Computed values

1. Ta2O5 [Cm], at 300 K: r2SCAN lattice thermal conductivity 2.4 W/(m K), isotopically pure lattice thermal conductivity 2.4 W/(m K), lattice thermal conductivity in 100 nm grains 2.0 W/(m K), lattice thermal diffusivity 1.0 mm²/s, isochoric heat capacity 2.38 MJ/(m³ K), heat capacity weighted anharmonic linewidth percent of frequency 3.2 [experiment: Ta2O5 (phase not stated): thermal conductivity 0.12 W/(m K) (cross-plane, 0.5-2.0 um sputtered film on silicon)]